Computed values

[r²SCAN] Sr2Au6Ge3 in P-62m: shortest Au–Ge bond length = 2.53 Å, shortest Sr–Au bond length = 3.22 Å
[r²SCAN] La2Ru2Ir3B4 in Fmmm: shortest Ir–B bond length = 2.15 Å, shortest Ru–B bond length = 2.19 Å, shortest La–Ir bond length = 3.12 Å
[r²SCAN] Cs2TlPaF8 in I-4m2: shortest Pa–F bond length = 2.22 Å, shortest Tl–F bond length = 2.91 Å, shortest Cs–F bond length = 2.95 Å
[r²SCAN] Y2PdPt2 in P4/mbm: minimum Pt–Pt interatomic distance = 2.76 Å, shortest Y–Pt bond length = 2.78 Å, shortest Pd–Pt bond length = 2.94 Å